Calculated properties

a-InGaZnO4 at a low density of 4.75 g/cm³, O atom (neighbours Ga at 1.86 Å (which has 4 O), Zn at 1.95 Å (4 O), In at 2.04 Å (5 O); 2.72 Å from the defect) at interstitial H (charge -1; as H on metal; nearest metals Ga at 1.7 Å, Zn at 1.7 Å, Zn at 3.4 Å, In at 3.6 Å and Zn at 3.6 Å)
functional: HSE06 on r²SCAN geometries
remark: such values missed their lab check; a learned potential made the glass; usually not the lowest form at this charge
C_Q(¹⁷O): 5.13 MHz
ηQ: 0.54